Simulation summary

[vdW-DF-cx] Ni2AsI in R3m, at 1.5 GPa: near-Fermi-level density of states (DOS, window half-width ≈ 0.2 eV) = 1.059 states/eV per atom, mean Fermi velocity ⟨v_F⟩ = 2.727 10⁵ m/s
[DFT (LDA)] tetragonal Y2Li2In in P4/mbm, tetragonal (remark: doubtful): near-Fermi-level density of states (DOS, window half-width ≈ 0.2 eV) = 1.061 states/eV per atom
[GFN1-xTB (tight binding)] monoclinic Nb2Se3 in P21/m, monoclinic, +1.5% shear, axes [001] and [010]: near-Fermi-level density of states (DOS, window half-width ≈ 0.2 eV) = 0.996 states/eV per atom, strain energy per atom = 0.437 meV/atom, tangential stress = 0.520 GPa
[DFT-HSE06] tetragonal Mg4Pt3Al in P4/mmm, tetragonal: near-Fermi-level density of states (DOS, window half-width ≈ 0.2 eV) = 0.263 states/eV per atom
[DFT-PBEsol] orthorhombic ordered Ta0.5Nb0.5W in Pmmm, orthorhombic, under biaxial strain of +1.5% in the (001) plane: near-Fermi-level density of states (DOS, window half-width ≈ 0.2 eV) = 0.688 states/eV per atom, mean Fermi velocity ⟨v_F⟩ = 6.741 10⁵ m/s, strain energy per atom = 6.530 meV/atom, average of the two in-plane principal stresses (tension taken as positive) = 4.455 GPa
[HISS] beta-ZrSi in Cmcm, -3% uniaxial strain along [001], other dimensions held: near-Fermi-level density of states (DOS, window half-width ≈ 0.2 eV) = 0.210 states/eV per atom, mean Fermi velocity ⟨v_F⟩ = 6.193 10⁵ m/s, strain energy per atom = 14.51 meV/atom, axial stress under uniaxial loading (tensile positive) = -9.314 GPa
[TPSS] tetragonal CaFeC in P4/nmm, tetragonal: near-Fermi-level density of states (DOS, window half-width ≈ 0.2 eV) = 0.587 states/eV per atom
[r2SCAN-L] rhombohedral Ga2B3NP4 in R3m, rhombohedral: near-Fermi-level density of states (DOS, window half-width ≈ 0.2 eV) = 0.049 states/eV per atom
[DFT-r2SCAN] La2Pt4InSi3 in P-4m2, +2% biaxial strain in the (001) plane: near-Fermi-level density of states (DOS, window half-width ≈ 0.2 eV) = 0.477 states/eV per atom, strain energy per atom = 6.851 meV/atom, average of the two in-plane principal stresses (tension taken as positive) = 2.513 GPa
[DFT (LDA)] HfTe in P4/nmm, +1.2% biaxial strain in the (001) plane: near-Fermi-level density of states (DOS, window half-width ≈ 0.2 eV) = 0.494 states/eV per atom, mean Fermi velocity ⟨v_F⟩ = 3.234 10⁵ m/s, strain energy per atom = 4.280 meV/atom, average of the two in-plane principal stresses (tension taken as positive) = 2.454 GPa
[DFT-HSE06] trigonal Nb2Ti3V4 in P-3m1, trigonal, under biaxial strain of +1% in the (0001) plane: near-Fermi-level density of states (DOS, window half-width ≈ 0.2 eV) = 0.658 states/eV per atom, strain energy per atom = 2.875 meV/atom, average of the two in-plane principal stresses (tension taken as positive) = 2.938 GPa
[MS-PBEl] cubic NaCrF6 in Fm-3m, cubic (remark: doubtful: the average over energy may be far from the value at the Fermi level itself, and can even change the other way): near-Fermi-level density of states (DOS, window half-width ≈ 0.2 eV) = 0.959 states/eV per atom
[DFT (LDA)] orthorhombic CoSn4 in Ccce, orthorhombic: near-Fermi-level density of states (DOS, window half-width ≈ 0.2 eV) = 0.412 states/eV per atom
[DFT-r2SCAN] monoclinic Hf2ZrTiN4 in C2/m, monoclinic, +3% biaxial strain in (100), no Poisson relaxation: near-Fermi-level density of states (DOS, window half-width ≈ 0.2 eV) = 0.392 states/eV per atom, strain energy per atom = 36.99 meV/atom, average of the two in-plane principal stresses (tension taken as positive) = 16.87 GPa
[MS-B86bl] tetragonal BaCu2P2 in P4/nmm, tetragonal, under biaxial strain of -1.5% in the (001) plane: near-Fermi-level density of states (DOS, window half-width ≈ 0.2 eV) = 0.371 states/eV per atom
[r2SCAN+D3(BJ)-ATM] monoclinic Pt3Si in C2/m, monoclinic, -3% biaxial strain in (100), no Poisson relaxation: near-Fermi-level density of states (DOS, window half-width ≈ 0.2 eV) = 0.182 states/eV per atom, strain energy per atom = 48.11 meV/atom, average of the two in-plane principal stresses (tension taken as positive) = -18.99 GPa